Computed values

crystal, case, method, remark, transition level above valence band of amorphous Al2O3 (+2/+1) [eV]
V_O–2H complex near the interface of a-Al2O3 on a-SiO2, 1.7 Å into the amorphous SiO2 from interface 1, DFT (r2SCAN), one site in one model; one charge is only metastable; the same calculation in HSE06 missed its lab check, 4.50